{"formula": "trigonal CdPbSe₂", "sg": "P3m1", "xc": "r²SCAN+SOC", "electron effective mass [electron masses]": 0.38}
{"formula": "monoclinic MgZnO₂", "sg": "Pm", "case": "-1% biaxial strain in the (010) plane", "xc": "GGA-PBEsol", "electron effective mass [electron masses]": 0.26}
{"formula": "tetragonal KNaNiF₄", "sg": "I4mm", "xc": "PW91", "remark": "doubtful", "electron effective mass [electron masses]": 1.53}
{"formula": "Pb2HfZrO6", "sg": "P4/mmm", "xc": "GGA-PBEsol", "remark": "doubtful", "electron effective mass [electron masses]": 0.26}